* HgZnTe2 (Pmc21), (010) surface plane, outermost layer Te, subsurface Zn, from the bulk band edges: r2SCAN+rVV10 VBM depth below vacuum 5.17 eV
* Pt3Si (Pnma), (011) surface plane, outermost layer Pt, subsurface PtSi: r²SCAN scalar surface stress ½ Tr f (positive if tensile) 3.7 N/m
* Hg2GeSiAs4 (I-4), Ge-on-Si antisite (GeSi), at the chemical potential limit most favorable to the defect: r2SCAN+rVV10 with HSE06 band edges formation energy (EF = Eg/2) 0.07 eV
* Mn0.75Ta0.25CoGe (Pnma), randomly mixed alloy: r²SCAN E_form -0.23 eV per atom